## Ti7Al6 (R-3m), neutral Ti vacancy (16-fold site), 52-atom cell, Ti-rich
DFT-PBEsol results
energy of formation: 2.82 eV

## Co₂CrW (P4/mmm), neutral point defect Cᵢ, 32-atom supercell, referenced to the pure elements
DFT-HSE06 results
remark: doubtful: it includes the strain energy of another functional's geometry
energy of formation: -0.37 eV

## ordered Hf₀.₅Zr₀.₅AuGe₂ (P4mm), neutral point defect V_Zr, 32-atom supercell, referenced to the pure elements
DFT-HSE06 results
remark: doubtful: it includes the strain energy of another functional's geometry
energy of formation: 3.74 eV

## CdZnSe2 (I-42d), neutral Cd-on-Zn antisite, 32-atom cell, from the pure elements
DFT (LDA) results
energy of formation: 0.39 eV

## Ca2Ag4Al5 (Fmmm), neutral Ca interstitial, 33-atom cell, from the pure elements
DFT-HSE06 results
remark: doubtful: it includes the strain energy of another functional's geometry
energy of formation: 0.82 eV

## Ag8Cu (P-31m), neutral Ag vacancy (next to 9 Ag and 3 Cu), 27-atom cell, Cu-rich
DFT-PBEsol results
remark: doubtful
energy of formation: 0.97 eV

## Nb10Si7 (P-31m), neutral Nb vacancy (site 2 of 3), 34-atom cell, Nb-rich
DFT-PBEsol results
energy of formation: 2.55 eV

## VAlSrO₅ (C2/c), neutral point defect v_O (3-fold site), 32-atom supercell, referenced to the pure elements
GAM results
remark: doubtful: it includes the strain energy of another functional's geometry
energy of formation: 3.55 eV

## Hf3ZrC2N2 (C2/m), neutral C vacancy, 32-atom cell, from the pure elements
DFT-r2SCAN results
energy of formation: 2.13 eV

## ordered Cd₀.₅Hg₀.₅S₀.₂₅Se₀.₇₅ (Pm), neutral point defect V_Hg (next to 4 Se), 32-atom supercell, referenced to the pure elements
optB88-vdW results
remark: doubtful: it includes the strain energy of another functional's geometry
energy of formation: 1.64 eV

## IrThSi₃ (I4mm), neutral point defect V_Th, 25-atom supercell, referenced to the pure elements
r2SCAN+SOC results
energy of formation: 3.68 eV

## Ti4Pd4Zn (I4/mmm), neutral Zn-on-Ti antisite, 27-atom cell, from the pure elements
DFT-HSE06 results
remark: doubtful: it includes the strain energy of another functional's geometry
energy of formation: -0.10 eV

## PdRh₂Si₂ (P4/mbm), neutral point defect Cᵢ, 30-atom supercell, referenced to the pure elements
DFT-PBEsol results
energy of formation: 3.25 eV

## TaAlPb₂O₆ (R3̄), neutral point defect V_Al, 40-atom supercell, referenced to the pure elements
DFT-HSE06 results
remark: doubtful: it includes the strain energy of another functional's geometry
energy of formation: 13.32 eV

## LuF₃ (Pm3̄m), neutral point defect V_Lu, Lu-rich case, periodic cell with 32 atoms
DFT-r2SCAN results
energy of formation: 20.60 eV

## MnTiO₄ (P2/c), neutral point defect V_Mn, 24-atom supercell, referenced to the pure elements
DFT-PBEsol results
remark: not the ground state
energy of formation: 8.02 eV

## Ga₃Zn₄PdLa₂ (P4̄m2), neutral point defect Ga_La, 30-atom supercell, referenced to the pure elements
MACE-MPA-0 (machine-learned potential) results
energy of formation: 2.99 eV

## AlTaHf₂C₃ (R3m), neutral point defect V_Hf (site 2 of 2), 28-atom supercell, referenced to the pure elements
r2SCAN+SOC results
remark: doubtful: it includes the strain energy of another functional's geometry
energy of formation: 7.51 eV

## Y2GeCl2 (R-3m), neutral H interstitial, 35-atom cell, from the pure elements
r2SCAN+D3(BJ) results
energy of formation: 0.38 eV

## AlZnCo₂Ir₂Ti₂ (P4̄m2), neutral point defect Al_Ti (site 1 of 2), 32-atom supercell, referenced to the pure elements
PET-OMat-S (machine-learned potential) results
energy of formation: 0.23 eV

## Mg3GaAlN4 (Cc), neutral Ga vacancy, 36-atom cell, from the pure elements
DFT-PBEsol results
energy of formation: 5.34 eV

## ordered Ga₀.₄Al₀.₆P₀.₂As₀.₈ (R3m), neutral point defect Al_P, 70-atom supercell, referenced to the pure elements
DFT-r2SCAN results
energy of formation: 3.26 eV

## Sn₂Pb₃MgTe₆ (P1̄), neutral point defect V_Te (next to 2 Mg, 3 Pb and 1 Sn), 36-atom supercell, referenced to the pure elements
DFT-PBEsol results
energy of formation: 2.11 eV

## SnZn₅La₂ (P2₁/m), neutral point defect Laᵢ, 32-atom supercell, referenced to the pure elements
r2SCAN+SOC results
remark: doubtful: it includes the strain energy of another functional's geometry
energy of formation: 0.72 eV

## Pd₆CrV (P4/mmm), neutral point defect Cᵢ, 32-atom supercell, referenced to the pure elements
SevenNet-0 (machine-learned potential) results
energy of formation: 0.97 eV

## SnSi₁₁ (P31m), neutral point defect Hᵢ, Si-rich case, periodic cell with 36 atoms
AM05 results
remark: doubtful: it includes the strain energy of another functional's geometry
energy of formation: 1.25 eV

## Sc₃Y₃MgSe₈ (R3̄m), neutral point defect V_Se (5-fold site), 30-atom supercell, referenced to the pure elements
DFT-r2SCAN results
energy of formation: 4.54 eV

## Ba4ScNb3O12 (Im-3m), neutral B interstitial, 40-atom cell, from the pure elements
MACE-MPA-0 (machine-learned potential) results
energy of formation: 4.49 eV

## Bi₃AsSe₂ (C2/c), neutral point defect V_Bi (site 2 of 2), 36-atom supercell, referenced to the pure elements
DFT-HSE06 results
remark: doubtful: it includes the strain energy of another functional's geometry
energy of formation: -1.03 eV

## ordered PbS₀.₄Se₀.₆ (C2/m), neutral point defect V_Pb (next to 3 S and 3 Se), 30-atom supercell, referenced to the pure elements
PET-OMAD-S (machine-learned potential) results
energy of formation: 1.66 eV

## AlGa₂In₃As₆ (Pmm2), neutral point defect Al_Ga, 24-atom supercell, referenced to the pure elements
DFT-PBEsol results
energy of formation: -0.29 eV

## ordered Ta₀.₄Nb₀.₆Ru (P2/m), neutral point defect V_Ta, 30-atom supercell, referenced to the pure elements
r2SCAN+SOC results
remark: doubtful: it includes the strain energy of another functional's geometry
energy of formation: 3.40 eV